Simulation summary

## Y4Rh3Ge (Pmm2)
r2SCAN results
interband ε2 (3 eV): 12
interband ε2 (5 eV): 6.2

## LaNi2ZnAl4 (Immm)
r2SCAN results
quadrupole coupling size (Ni): 7.49 MHz
highest NQR line (Ni): 3.82 MHz
field gradient Vzz (Zn): -8.87 ×10²¹ V/m²
field gradient's asymmetry (Zn): 0.10
quadrupole coupling size (Zn): 26.2 MHz
highest NQR line (Zn): 7.83 MHz

## tetragonal CsTlGeTe5 (I4/mcm, no. 140)
r2SCAN+rVV10 results
mean Bader basin volume (Cs): 35.5 Å³
mean Bader basin volume (Tl): 28.9 Å³
mean Bader basin volume (Ge): 19.1 Å³
mean Bader basin volume (Te): 38.7 Å³

## chalcopyrite CuAlSe2 (I-42d)
r2SCAN results
hole mass (in the ab plane): 1.2 m_e
hole mass (along c): 0.72 m_e

## orthorhombic Li3BaSr2BiSb2 (Amm2, no. 38)
r2SCAN+rVV10 results
electrons per atom (filled shells, Sb 5s): 1.7
band centre from the valence band top (filled shells, Sb 5s): -8.16 eV
electrons per atom (filled shells, Sb 5p): 4.9
band centre from the valence band top (filled shells, Sb 5p): -1.29 eV

## tetragonal CaNiAlSi2 (I-4m2, no. 119)
r2SCAN results
field gradient Vzz (Ca): 0.17 ×10²¹ V/m²
field gradient's asymmetry (Ca): 0.00
quadrupole coupling size (Ca): 0.170 MHz
highest NQR line (Ca): 0.037 MHz
field gradient Vzz (Ni): -0.49 ×10²¹ V/m²
field gradient's asymmetry (Ni): 0.00

## monoclinic KNaHfS3 (C2/m, no. 12)
r2SCAN shifted to the HSE06 gap results
refractive index at 589 nm (perpendicular to the ab plane): 2.31
refractive index at 589 nm (along a): 2.45
refractive index at 589 nm (along b): 2.45

## cubic K2TeCl6
r2SCAN+rVV10 results
bulk modulus: 19 GPa

## TlPu(AsO4)2 (C2/m)
r2SCAN results
magnetic moment: 0.25 μB/atom

## trigonal LiCaAlH6 (P-31c, no. 163)
r2SCAN shifted to the HSE06 gap results
onset of direct absorption at 1 per μm: 4.67 eV
calculated onset above band gap: 0.76 eV
onset of direct absorption at 10 per μm: 5.09 eV
direct absorption at 589 nm: 0.00 per μm
efficiency of an ideal solar cell 0.5 μm thick by direct absorption: 0.0 %

## monoclinic (N2H5)2(C6O4Cl2) (P21/c, no. 14)
r2SCAN+rVV10 results
electron mass (along a): 4.3 m_e
electron mass (along b): 14 m_e

## monoclinic Rb2Pb3I8 (C2/m, no. 12)
r2SCAN+rVV10 results
mean Bader basin volume (Rb): 29.9 Å³
mean Bader basin volume (Pb): 26.9 Å³
mean Bader basin volume (I): 54.8 Å³

## orthorhombic SrAgSn3 (Cmcm, no. 63)
r2SCAN results
mean interband ε2 from 800 to 2500 nm: 19

## orthorhombic AgCuRhO4 (Imma, no. 74)
r2SCAN results
nearest neighbours (Cu–O): 1.91 Å
nearest neighbours (Rh–O): 1.98 Å
nearest neighbours (Ag–O): 2.18 Å

## YSc2Te (Cmcm)
r2SCAN+rVV10 results
electrons per atom (filled shells, Y 4d): 2.3
band centre from the Fermi level (filled shells, Y 4d): -1.40 eV
electrons per atom (filled shells, Sc 3d): 1.9
band centre from the Fermi level (filled shells, Sc 3d): -1.15 eV
electrons per atom (filled shells, Te 5s): 1.6
band centre from the Fermi level (filled shells, Te 5s): -12.79 eV

## orthorhombic FrCuZrSe3 (Cmcm, no. 63)
r2SCAN+rVV10 results
calculated band gap: 0.48 eV

## monoclinic Pd5Sb2Se2 (C2/m, no. 12)
HSE06 results
calculated band gap with spin-orbit coupling: 0.00 eV

## orthorhombic Sc3NiAg (Fmmm, no. 69)
r2SCAN results
absorption of a small sphere in water (400 to 700 nm): 21 μm²/μm³
absorption of a small sphere in water (700 to 1350 nm): 6.1 μm²/μm³

## CaMg2Au4 (I4/mmm)
r2SCAN results
reflectance (450 nm): 66 %
reflectance (550 nm): 70 %
reflectance (633 nm): 58 %
reflectance (650 nm): 58 %

## tetragonal Pd2CuAu (P4/mmm, no. 123)
r2SCAN results
calculated band gap with spin-orbit coupling: 0.00 eV

## TiS2 (I4/m)
r2SCAN results
distance to the next valence band: 0.06 eV

## tetragonal Tl3Ge2Cl7 (I4/mmm, no. 139)
r2SCAN+rVV10 results
electron density of states mass: 1.3 m_e
effective density of conduction states at 300 K: 3.5e+19 per cm³
distance to the next conduction band: 0.00 eV
hole mass: 0.18 m_e
hole density of states mass: 0.48 m_e
effective density of valence states at 300 K: 8.4e+18 per cm³

## TlMnBr6 (C2/m)
r2SCAN+U+rVV10 shifted to the HSE06 gap results
calculated onset above band gap: 0.19 eV
onset of direct absorption at 10 per μm: 1.43 eV
efficiency of an ideal solar cell 0.5 μm thick by direct absorption: 26.6 %

## orthorhombic La3PuO7 (Cmcm, no. 63)
r2SCAN results
volume: 16.1 Å³/atom